| crystal | functional | electron barrier from the first layer into the second [eV] | hole barrier from the first layer into the second [eV] | calculated first layer's gap [eV] | calculated second layer's gap [eV] |
|---|---|---|---|---|---|
| GaAs0.5Sb0.5/In0.0625Al0.9375As on In0.045Ga0.955As(001) | HSE06 + spin-orbit coupling | -0.0727 | 1.16 | 0.863 | 1.95 |
| Al₀.₅Ga₀.₅As₀.₅Sb₀.₅/InP interface, pseudomorphic on InP(001) | HSE06 + spin-orbit coupling | -0.689 | 0.611 | 1.46 | 1.38 |